Calculated properties

When Ge2Sn [P3m1] (-0.75% biaxial strain in the (0001) plane) is calculated with DFT-PBE, the lattice constant a is 4.233 Å, the lattice constant c is 21.34 Å, the density is 5.295 g/cm³, the mean distance to the nearest neighbour is 2.591 Å, the shortest distance from Ge to its first shell of neighbours is 2.524 Å and the longest distance from Ge to its first shell of neighbours is 2.702 Å.
We ran DFT-PBEsol on orthorhombic In₅Al₂PAs₆ [Imm2] (-0.5% equibiaxial strain in (001)) and found that its lattice constant a is 4.182 Å, its lattice constant b is 4.183 Å, its lattice constant c is 41.75 Å, its density is 5.041 g/cm³, its mean distance to the nearest neighbour is 2.554 Å and its shortest distance from P to its first shell of neighbours is 2.552 Å.
We ran PBE+D3(BJ) on ScB5P6 [P-62m] (at 2 GPa) and found that its lattice constant a is 5.873 Å, its lattice constant c is 6.126 Å, its density is 2.585 g/cm³, its mean distance to the nearest neighbour is 1.920 Å and its mean distance from the Sc site to its 3 nearest neighbours is 2.342 Å.
When α-tin(II) oxide (+1.6% equibiaxial strain in (001)) is calculated with PBE+D3(BJ), the lattice constant a is 3.899 Å, the lattice constant c is 4.694 Å, the density is 6.270 g/cm³, the mean distance to the nearest neighbour is 2.259 Å, the shortest distance from Sn to its first shell of neighbours is 2.259 Å and the longest distance from Sn to its first shell of neighbours is 2.259 Å. Measurements on unstrained SnO (P4/nmm) find a density of 6.45 g/cm³ (given as specific gravity). Measurements on unstrained SnO (litharge type (B10), P4/nmm) find a = 3.796 Å.
We ran DFT-PBEsol on Mg5ZnO6 [Cmmm] (at 8 GPa) and found that its lattice constant a is 4.160 Å, its lattice constant b is 12.48 Å, its lattice constant c is 4.159 Å, its density is 4.351 g/cm³, its mean distance to the nearest neighbour is 2.070 Å and its shortest distance from Mg to its first shell of neighbours is 2.061 Å.
When a nanosheet of HfSSe is calculated with DFT-r2SCAN, the lattice constant a is 3.703 Å, the lattice constant b is 12.81 Å, the mean distance to the nearest neighbour is 2.578 Å, the height between the outermost atoms is 3.283 Å, the shortest distance from Se to its first shell of neighbours is 2.657 Å and the longest distance from Se to its first shell of neighbours is 2.677 Å.
When LaPd2Sb2 [P4/nmm] is calculated with DFT-r2SCAN, the lattice constant a is 4.696 Å, the lattice constant c is 10.42 Å, the density is 8.607 g/cm³ and the mean distance to the nearest neighbour is 2.804 Å. In experiments on it, a = 4.568, c = 10.266 Å (CaBe2Ge2 type, polycrystal, x-ray diffraction).
When monoclinic Sc₂Au₂O₃Se₃ [C2] (+0.5% uniaxial deformation along [100]) is calculated with DFT-PBEsol, the lattice constant a is 12.15 Å, the lattice constant b is 3.945 Å, the lattice constant c is 8.924 Å, the density is 7.257 g/cm³, the mean distance to the nearest neighbour is 2.133 Å and the shortest distance from Sc to its first shell of neighbours is 1.946 Å.